Computed values

1. tantalum atom in place of aluminum at the Σ5 [001](210) symmetric tilt grain boundary in L12 Al3Sc, replacing aluminum 3.9 Å from the grain-boundary plane, one solute atom for every 1.12 nm²: r2SCAN meta-GGA (remark: not checked against measurements) segregation energy relative to a substitutional site in bulk Al3Sc (negative = favorable segregation) -0.45 eV